DFT results

When the reaction B-O + CH3OH → B-OCH3 + H-O of one molecule with one B-O bond in Si₂₈B₆P₄O₇₅ glass (a borophosphosilicate with Si, B and P in the atomic proportions 14:3:2) (at one 1.35 Å bond picked for a low product, with the attacked B bonded to 3 O, and the leaving O to 1 B and 1 Si at an angle of 155° to the bond, with the molecule beside it, before it reacts) is calculated with r2SCAN+rVV10 (remark: the glass is a bond-switching model), the distance of the departing oxygen atom from the attacked boron atom is 1.43 Å, the d(B–O) between the attacked atom and the O from the molecule is 1.57 Å, the separation between the incoming molecule's O and the transferred H is 1.05 Å and the interatomic distance between the departing O and the migrating H is 2.51 Å.